First-principles data

At the HSE06 hybrid DFT level, Ca3CuN2O (space group P4/mmm) (remark: doubtful: it includes the strain energy of another functional's geometry) shows a ΔH_f of -1.15 eV per atom. At the r2SCAN meta-GGA level, a neutral Ni-on-Pt antisite defect (Ni_Pt) in Co2PtNi2Al3 (space group Cmmm) (simulation box of 32 atoms) shows a N(E) within ~0.4 eV of E_F of 0.833 states/eV per atom. At the v2-sregTM level, a neutral N vacancy defect (Vac_N) (site 4 of 5) in Ga6N5As (space group Cm) (simulation box of 24 atoms) shows a N(E) within ~0.4 eV of E_F of 0.163 states/eV per atom. According to r²SCAN+rVV10, a substitutional Sn impurity at the Ga site (Sn_Ga) in YPd8Ga4 (space group C2/m) (site fraction 1/8) (remark: doubtful: it includes the strain energy of another functional's geometry) has a substitutional energy of 0.72 eV.